Relaxed structures from a DFT study of these cases:
- an O vacancy with added 2 H near the interface of amorphous ZrO2 on amorphous Al2O3
- an O vacancy near the interface of amorphous ZrO2 on amorphous Al2O3

They can include metastable forms and reference structures, such as a clean host or a free molecule. Learned potentials proposed many of the starting structures, and made any amorphous part.

A periodic cell (Al52H2O157Zr40, charge +3, net moment 1 μB), relaxed in r2SCAN:
251
Lattice="11 0 0 0 11 0 0 0 23.5601" pbc="T T T"
O 0.694 4.521 0.105
Zr 0.001 6.548 0.181
Zr 1.105 9.476 0.28
Zr 4.593 2.243 0.417
O 2.307 0.144 0.517
O 9.586 3.097 0.509
O 3.828 5.377 0.498
O 6.923 7.183 0.54
Zr 8.086 1.8 0.789
O 9.845 8.17 0.989
Zr 7.893 8.876 0.998
Zr 4.388 10.009 1.051
O 1.35 7.658 1.442
O 8.49 10.92 1.394
O 4.274 7.754 1.454
O 0.822 1.923 1.619
O 7.428 4.941 1.562
O 6.201 9.789 1.774
Zr 5.382 5.75 1.894
O 4.284 1.032 1.991
O 4.976 3.636 2.039
Zr 10.97 3.773 2.129
O 10.165 5.751 2.077
O 0.564 9.972 2.243
O 6.927 1.614 2.583
Zr 1.996 0.594 2.739
O 3.185 9.817 2.74
O 1.657 4.305 2.946
Zr 10.606 8.215 2.899
O 8.435 8.963 3.081
Zr 8.344 5.348 3.321
Zr 2.942 7.87 3.269
O 3.926 6.103 3.386
O 6.663 6.671 3.372
Zr 7.399 10.767 3.372
Zr 5.16 2.315 3.58
O 9.519 3.59 3.61
O 1.149 7.109 3.918
O 3.251 1.585 4.103
O 6.985 3.953 4.214
O 8.993 0.721 4.261
O 9.392 6.99 4.317
O 0.942 0.75 4.472
Zr 2.702 4.823 4.51
O 6.028 9.6 4.458
O 4.437 3.826 4.732
O 10.913 9.073 4.82
Zr 7.446 7.941 4.861
Zr 8.337 2.532 5.043
O 6.438 1.522 5.212
O 3.396 8.243 5.282
Zr 10.373 10.848 5.516
O 1.675 3.341 5.563
Zr 0.051 7.156 5.729
O 8.497 9.57 5.718
O 7.499 6.035 5.773
Zr 2.339 1.418 5.958
Zr 5.888 4.696 5.971
O 1.639 5.834 6.001
Zr 4.781 9.463 6.125
O 4.176 0.429 6.296
O 10.054 2.045 6.302
O 10.157 5.409 6.423
O 4.208 5.829 6.43
O 6.427 8.315 6.641
O 7.688 3.529 6.736
O 1.357 10.858 6.781
Zr 0.643 4.124 7.121
O 4.849 3.23 7.207
O 1.004 8.075 7.295
Zr 5.795 1.4 7.393
Zr 2.907 6.947 7.376
O 7.806 0.778 7.629
Zr 8.419 5.362 7.603
Zr 7.858 9.541 7.64
O 9.967 10.461 7.577
O 1.596 2.4 7.907
O 8.923 7.559 7.904
O 3.672 8.761 7.968
O 5.823 10.339 7.965
O 6.36 5.324 8.05
Zr 9.542 1.605 8.249
O 9.976 3.764 8.425
O 1.462 5.583 8.423
Zr 0.768 9.849 8.381
O 3.967 0.997 8.922
Zr 5.01 4.207 8.994
O 6.147 2.447 9.25
O 3.885 6.194 9.399
O 0.055 0.767 9.52
Zr 4.315 10.046 9.489
O 8.589 5.623 9.64
O 8.552 9.537 9.652
Zr 2.209 1.777 9.769
O 3.136 3.716 9.779
Zr 9.434 7.518 9.928
O 2.186 10.404 9.866
O 0.241 8.567 10.002
O 8.946 2.167 10.133
O 5.928 8.461 10.101
Zr 1.943 5.367 10.287
O 0.783 3.713 10.619
Zr 9.602 4.065 10.588
O 5.717 10.895 10.835
O 10.705 6.073 11.05
Zr 4.739 7.194 10.954
Zr 5.591 1.88 11.099
O 5.495 4.142 11.093
O 3.608 8.803 11.245
Zr 7.341 9.717 11.245
O 3.668 1.692 11.448
Zr 10.177 0.914 11.457
Zr 1.516 9.077 11.542
O 8.41 7.861 11.612
O 1.268 1.476 11.8
O 8.184 0.445 11.974
O 8.299 4.461 12.161
O 10.181 2.78 12.286
Al 6.597 4.707 12.29
O 3.187 5.903 12.275
O 6.168 6.478 12.329
O 10.914 10.129 12.284
Al 0.885 3.238 12.372
H 3.546 5.037 12.534
Al 10.727 6.303 12.825
Al 2.728 1.292 12.923
O 6.451 2.219 12.929
O 1.034 7.544 13.03
O 0.701 4.866 13.221
Al 7.572 7.369 13.157
O 6.981 9.117 13.189
O 2.138 10.473 13.365
Al 8.124 1.413 13.542
O 2.284 3.023 13.503
O 9.105 6.343 13.681
O 4.24 0.697 13.805
H 5.121 5.935 13.752
Al 2.477 6.807 13.79
O 9.825 0.778 13.861
O 6.662 4.591 14.075
O 3.537 8.199 14.139
Al 0.319 10.709 14.052
Al 8.46 4.589 14.182
Al 5.62 1.579 14.386
Al 3.594 10.069 14.434
O 8.667 2.858 14.493
O 4.581 5.848 14.567
O 7.018 0.522 14.703
Al 1.557 4.133 14.849
Al 6.878 9.756 14.839
O 6.777 7.33 14.917
O 0.915 1.251 14.998
Al 10.255 2.158 15.089
O 2.089 5.864 15.247
Al 4.932 7.65 15.198
Al 5.542 4.543 15.414
O 5.19 9.515 15.377
O 10.85 9.678 15.399
O 10.853 3.884 15.473
O 5.248 2.782 15.637
O 8.236 9.213 15.822
O 8.436 5.238 15.97
O 3.098 10.845 15.96
Al 8.215 7.345 16.092
Al 2.187 1.374 16.222
O 2.402 3.219 16.162
O 9.993 7.112 16.361
O 9.711 1.255 16.512
Al 10.255 5.229 16.615
Al 9.333 10.455 16.554
Al 0.065 8.486 16.694
O 4.306 7.28 16.794
Al 2.31 6.292 17.022
O 5.875 4.919 17.103
O 1.645 7.955 17.34
Al 4.283 10.351 17.254
Al 5.541 2.366 17.422
Al 7.676 4.711 17.549
O 0.735 5.551 17.527
O 5.364 0.682 17.618
O 7.271 2.881 17.558
O 7.355 7.14 17.654
O 8.024 0.037 17.769
Al 8.565 1.706 17.75
O 10.34 9.706 17.818
O 2.475 1.557 17.927
Al 2.526 3.399 17.969
Al 5.601 7.587 17.972
O 9.568 4.42 18.106
O 3.191 5.176 18.092
O 5.48 9.305 18.123
O 2.92 10.104 18.416
O 4.396 3.151 18.581
Al 4.89 4.959 18.665
Al 6.784 10.331 18.787
Al 2.093 8.682 18.902
O 1.125 3.571 19.101
Al 0.135 5.085 19.215
O 9.154 2.079 19.338
O 7.605 5.148 19.291
O 5.291 6.582 19.343
Al 8.003 7.013 19.44
Al 10.646 10.394 19.428
Al 2.611 0.542 19.469
O 9.731 6.898 19.64
O 7.591 8.907 19.593
O 0.791 0.669 19.719
Al 8.79 3.855 19.798
O 0.652 9.016 19.866
O 6.648 0.451 20.248
O 1.093 6.257 20.215
O 3.023 7.932 20.169
Al 0.899 2.349 20.367
O 5.287 4.433 20.444
O 2.665 2.042 20.473
Al 3.905 3.232 20.616
Al 10.979 7.58 20.624
O 9.392 10.779 20.574
Al 8.223 1.277 20.695
O 10.244 4.252 20.731
O 3.681 10.675 20.767
O 7.788 3.032 21.032
Al 2.665 6.331 21.028
Al 5.747 6.09 21.125
O 7.254 7.034 21.142
Al 7.198 8.778 21.301
Al 5.231 0.31 21.438
O 2.927 4.557 21.365
Al 3.93 8.928 21.351
O 5.002 2.233 21.61
O 5.615 9.407 21.652
Al 6.335 3.46 21.827
O 4.354 6.96 21.895
O 0.382 2.413 22.086
O 0.072 8.097 22.33
Al 9.454 10.628 22.328
O 8.4 1.02 22.48
Al 10.306 3.864 22.541
O 6.401 5.078 22.52
O 8.305 9.304 22.57
O 1.994 6.415 22.75
O 9.373 5.515 22.924
O 3.119 8.904 23.04
O 0.011 10.961 23.04
Al 2.47 4.56 23.136
O 5.071 0.349 23.232
Al 1.233 1.533 23.446
O 2.721 2.782 23.433
O 6.528 2.727 23.503
Al 7.709 5.705 23.499
Al 3.498 7.101 23.518

A periodic cell (Al52H2O157Zr40, charge +1, net moment 1 μB), relaxed in r2SCAN:
251
Lattice="11 0 0 0 11 0 0 0 23.5601" pbc="T T T"
O 0.69 4.5 0.132
Al 3.276 7.128 0.097
Zr 0.014 6.552 0.164
Zr 4.608 2.222 0.406
Zr 1.103 9.456 0.365
O 9.593 3.09 0.516
O 7.052 7.24 0.516
O 2.306 0.135 0.579
O 3.723 5.398 0.558
Zr 8.12 1.773 0.817
O 10.072 8.277 1.042
Zr 8.016 8.905 1.065
Zr 4.471 9.967 1.068
O 1.643 7.557 1.296
O 4.364 7.76 1.437
O 8.596 10.918 1.425
O 7.443 4.971 1.572
O 0.833 1.92 1.661
Zr 5.366 5.761 1.849
O 6.302 9.807 1.782
O 4.337 1.031 1.984
O 5.002 3.628 1.991
Zr 0.006 3.785 2.136
O 10.21 5.848 2.11
O 0.728 9.834 2.373
O 6.972 1.58 2.594
Zr 2.069 0.571 2.759
O 3.321 9.834 2.768
O 1.644 4.308 3.016
Zr 10.653 8.075 3.033
O 8.498 8.928 3.12
Zr 3.001 7.891 3.294
Zr 8.322 5.34 3.362
O 3.962 6.104 3.367
O 6.663 6.685 3.364
Zr 7.455 10.761 3.475
Zr 5.197 2.32 3.557
O 9.52 3.593 3.569
O 1.252 7.104 3.905
O 3.307 1.546 4.109
O 9.108 0.743 4.202
O 6.982 3.904 4.187
O 9.404 6.96 4.382
O 0.994 0.724 4.482
O 6.037 9.538 4.453
Zr 2.711 4.906 4.559
O 4.442 3.829 4.675
Zr 7.463 7.923 4.864
Zr 8.39 2.507 5.016
O 10.894 8.97 4.963
O 6.524 1.421 5.154
O 3.448 8.252 5.304
Zr 10.429 10.827 5.524
O 1.811 3.341 5.606
O 8.452 9.7 5.629
O 7.535 5.975 5.692
Zr 5.885 4.69 5.924
Zr 2.373 1.38 5.974
O 1.585 5.865 6.048
Zr 10.903 7.131 6.027
Zr 4.821 9.465 6.152
O 4.199 0.423 6.287
O 10.077 2.013 6.296
O 10.153 5.158 6.252
O 4.184 5.823 6.316
O 7.684 3.46 6.701
O 6.527 8.308 6.671
O 1.349 10.835 6.792
Zr 0.681 4.082 7.111
O 4.873 3.254 7.172
Zr 5.814 1.442 7.417
Zr 2.959 6.949 7.401
O 1.124 8.084 7.388
Zr 8.485 5.269 7.543
O 9.393 7.327 7.645
Zr 7.853 9.693 7.578
O 9.964 10.447 7.576
O 7.839 0.816 7.671
O 1.526 2.317 7.911
O 6.423 5.334 7.939
O 5.864 10.37 7.913
O 3.763 8.759 7.974
Zr 9.611 1.618 8.275
O 9.988 3.761 8.432
O 1.452 5.54 8.409
Zr 0.779 9.841 8.45
O 4.015 1.025 8.886
Zr 5.085 4.269 8.974
O 6.203 2.481 9.201
O 3.98 6.162 9.261
O 0.032 0.708 9.548
O 8.45 9.299 9.514
Zr 4.342 10.066 9.526
O 8.591 5.622 9.579
O 3.215 3.643 9.66
Zr 2.247 1.754 9.762
O 2.218 10.428 9.822
Zr 9.499 7.453 9.93
O 0.214 8.602 10.061
O 8.981 2.169 10.151
Zr 2.057 5.296 10.234
O 5.788 8.486 10.156
O 0.837 3.693 10.611
Zr 9.594 4.079 10.63
O 5.868 10.981 10.67
O 2.347 7.164 10.935
O 5.561 4.111 11.038
Zr 5.628 1.925 11.072
O 10.642 6.054 11.122
Zr 4.506 7.267 11.068
Zr 7.316 9.643 11.2
O 3.711 1.661 11.442
O 3.712 9.16 11.408
Zr 10.21 0.895 11.497
O 8.46 7.854 11.609
Zr 1.61 8.987 11.661
O 1.307 1.465 11.772
H 3.696 5.283 11.775
O 8.233 0.357 11.947
O 8.227 4.46 12.131
O 6.15 6.569 12.214
O 10.218 2.805 12.298
Al 6.522 4.83 12.272
O 10.96 10.119 12.309
Al 0.934 3.223 12.365
H 3.431 5.756 12.473
Al 2.76 1.261 12.915
O 6.468 2.157 12.91
Al 10.795 6.298 12.897
Al 7.551 7.36 13.131
O 0.82 4.856 13.203
O 1.074 7.531 13.223
O 6.966 9.118 13.168
O 2.126 10.502 13.407
Al 8.109 1.378 13.512
O 2.258 2.928 13.56
O 9.111 6.305 13.682
O 4.258 0.683 13.821
O 9.831 0.79 13.84
O 6.594 4.664 14.041
Al 2.6 6.775 14.026
Al 0.322 10.707 14.079
Al 8.386 4.584 14.159
O 3.519 8.28 14.218
Al 5.625 1.591 14.398
O 8.631 2.854 14.459
Al 3.595 10.088 14.464
O 4.331 5.93 14.648
O 7.027 0.512 14.703
Al 6.862 9.745 14.833
Al 1.544 4.105 14.864
O 6.773 7.326 14.904
O 0.852 1.23 15.089
Al 10.215 2.156 15.09
Al 4.921 7.591 15.205
Al 5.371 4.677 15.306
O 1.904 5.849 15.37
O 5.2 9.538 15.44
O 10.809 9.673 15.412
O 5.196 2.877 15.541
O 10.825 3.873 15.463
O 8.22 9.2 15.821
O 8.402 5.23 15.967
O 3.049 10.823 15.974
Al 8.189 7.331 16.096
O 2.377 3.214 16.204
Al 2.171 1.355 16.251
O 9.967 7.096 16.381
O 9.609 1.242 16.49
Al 9.312 10.439 16.549
Al 10.21 5.196 16.621
Al 0.039 8.473 16.694
O 4.351 7.401 16.865
O 5.817 4.91 17.065
Al 2.179 6.243 17.099
Al 4.345 10.33 17.193
Al 5.466 2.456 17.315
O 5.256 0.786 17.395
O 1.605 7.932 17.365
O 7.213 2.862 17.525
Al 7.616 4.664 17.505
O 0.645 5.511 17.603
Al 8.476 1.67 17.744
O 7.353 7.172 17.684
O 10.325 9.704 17.825
O 8.005 10.983 17.811
O 2.435 1.551 17.961
Al 2.499 3.388 18.006
Al 5.62 7.657 18.026
O 9.514 4.348 18.091
O 3.152 5.2 18.141
O 5.548 9.386 18.217
O 2.972 10.08 18.404
O 4.369 3.181 18.594
Al 4.88 5.002 18.654
Al 2.123 8.674 18.896
Al 6.919 10.22 18.926
O 1.111 3.549 19.16
O 9.087 2.049 19.325
Al 0.084 5.056 19.269
O 7.568 5.112 19.253
O 5.307 6.605 19.381
Al 10.664 10.376 19.43
Al 2.653 0.504 19.465
Al 7.993 6.933 19.468
O 9.729 6.81 19.666
O 7.664 8.814 19.717
O 0.826 0.625 19.762
Al 8.757 3.822 19.77
O 0.656 8.982 19.845
O 1.099 6.226 20.205
O 3.025 7.912 20.175
O 6.671 0.412 20.282
Al 0.956 2.3 20.399
O 2.712 2.001 20.483
O 5.309 4.436 20.462
Al 3.942 3.213 20.59
Al 10.989 7.548 20.609
O 9.412 10.776 20.575
Al 8.227 1.272 20.723
O 10.19 4.231 20.743
O 3.709 10.625 20.778
Al 2.671 6.304 21.023
O 7.788 3.032 21.059
Al 5.687 6.078 21.193
O 7.258 6.927 21.208
Al 5.245 0.265 21.447
O 2.951 4.521 21.361
Al 7.225 8.669 21.422
Al 3.937 8.867 21.397
O 5.025 2.215 21.608
O 5.639 9.346 21.689
Al 6.338 3.454 21.859
O 4.296 6.948 21.954
O 0.401 2.405 22.1
O 0.046 8.072 22.309
Al 9.497 10.615 22.326
O 8.433 0.999 22.495
Al 10.3 3.847 22.548
O 6.325 5.059 22.621
O 8.373 9.28 22.606
O 1.929 6.351 22.682
O 9.385 5.505 22.941
Al 2.46 4.537 23.126
O 3.091 8.916 23.058
O 0.038 10.955 23.066
O 5.084 0.321 23.229
O 2.724 2.761 23.444
Al 1.235 1.516 23.484
O 6.556 2.682 23.51
Al 7.715 5.713 23.496

A periodic cell (Al52H2O157Zr40, charge +2), relaxed in r2SCAN:
251
Lattice="11 0 0 0 11 0 0 0 23.5601" pbc="T T T"
O 0.697 4.521 0.104
Zr 0.002 6.55 0.185
Zr 1.106 9.48 0.285
Zr 4.599 2.245 0.424
O 2.308 0.147 0.507
O 9.587 3.096 0.508
O 3.832 5.377 0.496
O 6.924 7.183 0.532
Zr 8.087 1.797 0.788
O 9.845 8.169 0.991
Zr 7.893 8.876 1.002
Zr 4.39 10.009 1.05
O 1.348 7.658 1.437
O 8.495 10.918 1.376
O 4.28 7.756 1.451
O 0.825 1.931 1.614
O 7.43 4.946 1.572
O 6.203 9.792 1.771
Zr 5.386 5.754 1.899
O 4.28 1.034 1.99
O 4.978 3.638 2.036
Zr 10.969 3.779 2.137
O 10.171 5.754 2.078
O 0.563 9.976 2.236
O 6.916 1.609 2.563
Zr 1.999 0.604 2.738
O 3.18 9.822 2.726
Zr 10.612 8.213 2.904
O 1.652 4.309 2.956
O 8.437 8.97 3.076
Zr 8.339 5.355 3.346
Zr 2.956 7.879 3.283
O 3.932 6.106 3.385
O 6.662 6.689 3.363
Zr 7.401 10.775 3.383
Zr 5.162 2.321 3.589
O 9.518 3.599 3.612
O 1.165 7.112 3.922
O 3.251 1.595 4.1
O 9.006 0.734 4.226
O 6.976 3.951 4.206
O 9.405 7.001 4.312
O 0.939 0.768 4.455
Zr 2.702 4.836 4.521
O 6.028 9.608 4.451
O 4.435 3.835 4.734
O 10.917 9.077 4.814
Zr 7.456 7.954 4.858
Zr 8.339 2.53 5.042
O 6.449 1.513 5.19
O 3.412 8.276 5.262
Zr 10.371 10.86 5.513
O 1.681 3.361 5.578
O 7.531 6.029 5.728
Zr 0.069 7.169 5.743
O 8.492 9.604 5.693
Zr 2.33 1.425 5.962
Zr 5.891 4.717 5.972
O 1.666 5.856 6.018
Zr 4.793 9.487 6.133
O 4.165 0.451 6.301
O 10.039 2.017 6.287
O 10.189 5.407 6.413
O 4.223 5.862 6.43
O 6.445 8.318 6.631
O 7.708 3.535 6.726
O 1.33 10.872 6.758
O 4.863 3.271 7.21
Zr 0.685 4.158 7.16
O 1.031 8.095 7.287
Zr 5.791 1.431 7.428
Zr 2.925 6.968 7.414
O 7.801 0.795 7.637
Zr 8.446 5.371 7.59
Zr 7.863 9.564 7.63
O 9.953 10.466 7.57
O 1.605 2.401 7.908
O 8.958 7.554 7.876
O 5.835 10.351 7.933
O 6.393 5.351 8.012
O 3.696 8.781 7.961
Zr 9.542 1.616 8.251
O 10.007 3.766 8.417
O 1.482 5.62 8.446
Zr 0.762 9.866 8.391
O 4.006 1.052 8.922
Zr 5.034 4.269 9.005
O 6.177 2.5 9.23
O 3.934 6.205 9.416
O 0.038 0.766 9.513
Zr 4.336 10.078 9.498
O 8.615 5.619 9.622
O 8.528 9.511 9.635
Zr 2.238 1.809 9.777
O 3.161 3.736 9.774
O 2.192 10.433 9.808
Zr 9.444 7.521 9.927
O 0.243 8.582 9.984
O 8.941 2.185 10.126
O 5.825 8.504 10.148
Zr 1.996 5.435 10.319
O 0.802 3.76 10.643
Zr 9.621 4.064 10.592
O 5.8 10.977 10.734
Zr 5.604 1.926 11.084
O 5.526 4.133 11.088
O 10.698 6.102 11.07
Zr 4.519 7.287 11.064
Zr 7.298 9.687 11.22
O 3.664 9.101 11.335
Zr 10.183 0.878 11.455
O 3.684 1.691 11.459
Zr 1.587 9.045 11.522
O 8.373 7.832 11.593
O 1.279 1.484 11.785
O 8.207 0.403 11.97
O 8.296 4.486 12.155
O 10.179 2.76 12.279
Al 6.59 4.776 12.27
O 10.92 10.117 12.277
Al 0.876 3.246 12.372
O 3.175 5.768 12.362
O 6.088 6.503 12.364
H 3.512 4.908 12.67
Al 10.698 6.317 12.844
Al 2.723 1.284 12.919
O 6.461 2.168 12.927
Al 7.529 7.37 13.143
O 0.989 7.551 13.087
O 6.957 9.117 13.182
O 0.643 4.857 13.258
O 2.127 10.466 13.377
Al 8.124 1.379 13.531
O 2.273 3.025 13.506
O 9.067 6.357 13.697
O 4.229 0.688 13.818
H 5.093 5.915 13.762
Al 2.429 6.777 13.781
O 9.82 0.755 13.876
Al 0.313 10.679 14.035
O 6.656 4.568 14.055
O 3.537 8.158 14.098
Al 8.451 4.572 14.16
Al 5.625 1.552 14.38
Al 3.584 10.053 14.419
O 8.667 2.842 14.479
O 4.591 5.822 14.605
O 7.018 0.494 14.715
Al 6.866 9.726 14.84
Al 1.54 4.119 14.857
O 6.761 7.337 14.924
O 0.912 1.238 14.994
Al 10.251 2.138 15.084
Al 4.914 7.619 15.19
O 2.081 5.846 15.257
Al 5.557 4.516 15.409
O 5.167 9.494 15.377
O 10.843 9.67 15.406
O 10.85 3.854 15.504
O 5.262 2.756 15.64
O 8.233 9.197 15.824
O 8.429 5.219 15.967
O 3.088 10.822 15.958
Al 8.214 7.325 16.074
Al 2.183 1.356 16.214
O 2.405 3.203 16.162
O 9.99 7.094 16.364
O 9.714 1.243 16.517
Al 9.333 10.443 16.544
Al 10.253 5.212 16.616
Al 0.058 8.472 16.692
O 4.285 7.272 16.796
Al 2.311 6.28 17.022
O 5.874 4.904 17.103
Al 4.282 10.326 17.237
O 1.637 7.943 17.341
Al 5.544 2.345 17.423
Al 7.672 4.704 17.549
O 0.732 5.541 17.533
O 5.363 0.659 17.628
O 7.271 2.868 17.569
O 7.354 7.123 17.646
O 8.022 0.03 17.767
Al 8.57 1.696 17.751
O 10.332 9.692 17.82
O 2.473 1.542 17.923
Al 2.524 3.383 17.965
Al 5.598 7.569 17.959
O 9.564 4.413 18.112
O 3.187 5.16 18.097
O 5.48 9.285 18.113
O 2.924 10.089 18.414
O 4.397 3.134 18.579
Al 4.888 4.944 18.662
Al 6.772 10.328 18.774
Al 2.091 8.671 18.899
O 1.123 3.557 19.102
Al 0.135 5.073 19.217
O 9.163 2.069 19.338
O 7.602 5.143 19.292
O 5.287 6.57 19.335
Al 8 7.011 19.432
Al 10.642 10.382 19.426
Al 2.614 0.53 19.463
O 9.726 6.898 19.641
O 7.587 8.906 19.585
O 0.793 0.654 19.719
Al 8.788 3.848 19.795
O 0.652 9.007 19.866
O 6.646 0.443 20.244
O 1.089 6.248 20.218
O 3.02 7.925 20.169
Al 0.898 2.333 20.366
O 5.281 4.427 20.443
O 2.665 2.031 20.469
Al 3.902 3.225 20.616
Al 10.976 7.573 20.626
O 9.392 10.77 20.575
Al 8.222 1.268 20.689
O 10.239 4.248 20.732
O 3.682 10.669 20.764
O 7.778 3.021 21.017
Al 2.664 6.325 21.028
Al 5.749 6.085 21.12
O 7.249 7.034 21.131
Al 7.199 8.777 21.294
Al 3.93 8.921 21.35
Al 5.231 0.306 21.438
O 2.924 4.551 21.364
O 5.001 2.228 21.606
O 5.614 9.403 21.65
Al 6.334 3.455 21.823
O 4.356 6.955 21.892
O 0.385 2.412 22.083
O 0.069 8.092 22.33
Al 9.451 10.626 22.331
O 8.4 1.022 22.473
Al 10.309 3.865 22.543
O 6.411 5.074 22.512
O 8.302 9.301 22.567
O 1.997 6.414 22.749
O 9.374 5.513 22.925
O 3.122 8.901 23.037
O 0.009 10.96 23.036
Al 2.472 4.56 23.138
O 5.075 0.35 23.23
Al 1.236 1.536 23.445
O 2.727 2.783 23.432
O 6.53 2.728 23.497
Al 7.711 5.7 23.507
Al 3.501 7.101 23.519
